Calculated properties

| crystal | symmetry | system | method | remark | result |
|---|---|---|---|---|---|
| Hf3Zr2Ti2N7 | #12 | Fe atom occupying a Ti lattice site (Fe(Ti)), 25% Fe-doped | GGA-PBEsol | - | density of states within about 0.4 eV of the Fermi level 0.371 states/eV per atom; spin polarisation near the Fermi level -12.01 %; net spin moment of the cell 3.56 μB; largest spin moment on one atom 2.995 μB |
| Cu9Zn2Ge | #123 | - | r²SCAN | - | density of states within about 0.4 eV of the Fermi level 0.277 states/eV per atom |
| Rh4NiPdZn6 | #139 | - | vdW-DF-C09 | - | density of states within about 0.4 eV of the Fermi level 0.597 states/eV per atom |
| Pd6S | #163 | - | HISS | - | density of states within about 0.4 eV of the Fermi level 0.317 states/eV per atom |
| ZrRh3Ge2 | #194 | Si atom occupying a Ge lattice site (Si(Ge)), 1 of 12 replaced | SCAN | - | density of states within about 0.4 eV of the Fermi level 0.303 states/eV per atom |
| LaY2InO | #123 | - | TM | - | density of states within about 0.4 eV of the Fermi level 0.677 states/eV per atom |
| Ti4Mo2Ge5 | C2/c | - | GGA-PBEsol | - | density of states within about 0.4 eV of the Fermi level 0.619 states/eV per atom |
| VCr3Fe5 | #44 | - | r²SCAN | doubtful | density of states within about 0.4 eV of the Fermi level 0.793 states/eV per atom; spin polarisation near the Fermi level 15.31 %; largest spin moment on one atom 2.726 μB; energy of mixing from VCr8 and VFe8 in the I4/mmm structure 140.4 meV/atom |
| Cu3BiSe4 | #121 | W atom occupying a Bi lattice site (W(Bi)), 1 of 4 replaced | vdW-DF-C09 | - | density of states within about 0.4 eV of the Fermi level 0.507 states/eV per atom |
| Y3PtGa3Sn2 | #157 | neutral Sn vacancy (V(Sn)), simulation box of 27 atoms | r²SCAN+SOC | - | density of states within about 0.4 eV of the Fermi level 0.425 states/eV per atom |
| WNi6Ga | #123 | - | HSEsol | - | density of states within about 0.4 eV of the Fermi level 0.528 states/eV per atom |
| Zr2C | P-3m1 | Ti substituting for Zr, 25% Ti | r²SCAN | - | density of states within about 0.4 eV of the Fermi level 0.759 states/eV per atom |